PBE0-D3(BJ)//ωB97X-D3(BJ) gives the electron-induced loss of a singly charged hydrogen cation from gas-phase CH<sub>2</sub>I leaving neutral CHI and 2 free electrons (remark: not checked against measurements; a ground state's spin is unsure) a thermochemical threshold at 0 K of 18.19 eV.
B2GP-PLYP-D3(BJ)//ωB97X-D3(BJ) gives the gas-phase ion-pair formation e⁻ + GaMe(tBu) → Ga(tBu)⁺ + CH3⁻ + e⁻ (remark: not checked against measurements) a thermochemical threshold at 0 K of 8.25 eV.
ωB97M-V//ωB97X-D3(BJ) predicts that the reaction CrOBr(g) + e⁻ → CrO⁺(g) + Br(g) + 2e⁻ (remark: not checked against measurements) has a thermochemical threshold at 0 K of 11.66 eV.
B2GP-PLYP-D3(BJ)//ωB97X-D3(BJ) predicts that the gas-phase ion-pair formation e⁻ + Si2Me6 → SiMe2(SiMe3)⁺ + CH3⁻ + e⁻ (remark: not checked against measurements) has a thermochemical threshold at 0 K of 9.74 eV.
PBE0-D3(BJ)//ωB97X-D3(BJ) predicts that the electron-induced loss of a singly charged oxygen cation from gas-phase CF<sub>3</sub>O leaving neutral CF<sub>3</sub> and 2 free electrons (parent molecule: trifluoromethoxy radical) (remark: not checked against measurements) has a thermochemical threshold at 0 K of 18.00 eV.
CCSD(T)//ωB97X-D3(BJ) gives the reaction AlH(CF<sub>3</sub>)(g) + e⁻ → AlH(g) + CF<sub>3</sub>⁺(g) + 2e⁻ (remark: not checked against measurements) a thermochemical threshold at 0 K of 10.90 eV.
CCSD(T)//ωB97X-D3(BJ) predicts that the gas-phase dissociative electron attachment e⁻ + SnMeF → SnMe + F⁻ (remark: not checked against measurements) has a thermochemical threshold at 0 K of 1.76 eV.
PBE0-D3(BJ)//ωB97X-D3(BJ) predicts that the gas-phase ion-pair formation e⁻ + TaO(OMe)3 → TaO(OMe)2⁺ + OCH3⁻ + e⁻ (remark: not checked against measurements) has a thermochemical threshold at 0 K of 10.64 eV.
r²SCAN-D4//ωB97X-D3(BJ) predicts that the FeH<sub>2</sub>(CO)⁻ + CO channel of dissociative attachment to FeH<sub>2</sub>(CO)<sub>2</sub> in the gas phase (remark: not checked against measurements) has a thermochemical threshold at 0 K of -0.06 eV.
ωB97M-V//ωB97X-D3(BJ) gives the gas-phase ion-pair formation e⁻ + HfCl4(PMe3) → HfCl4⁻ + PMe3⁺ + e⁻ (remark: not checked against measurements) a thermochemical threshold at 0 K of 7.66 eV.
B2GP-PLYP-D3(BJ)//ωB97X-D3(BJ) gives the gas-phase dissociative ionization e⁻ + Ge(SiMe3)Cl3 → Ge(SiMe3)Cl2 + Cl⁺ + 2 e⁻ (remark: not checked against measurements) a thermochemical threshold at 0 K of 16.78 eV.
B2GP-PLYP-D3(BJ)//ωB97X-D3(BJ) gives the gas-phase dissociative ionization e⁻ + GeHMe2 → GeHMe⁺ + CH3 + 2 e⁻ (remark: not checked against measurements) a thermochemical threshold at 0 K of 10.43 eV.